DFT results

Task: estimate the r²SCAN shifted to the HSE06 gap + spin-orbit coupling result for SbTeCl (P63mc).
Answer: theoretical absorption onset energy minus bandgap 0.24 eV, direct absorption onset at α = 10 μm⁻¹ 2.21 eV, optical absorption coefficient for vertical transitions at a wavelength of 589 nm 6.9 per μm and η_max of an ideal 0.5 μm thick solar cell (direct transitions only) 26.3 %

Q: What does r²SCAN give for ZrPdAl2 (P4/mmm)?
A: The real part ε1 of the complex permittivity for 633 nm light is 0.55 and the imaginary part of the dielectric constant at a wavelength of 633 nm is 16.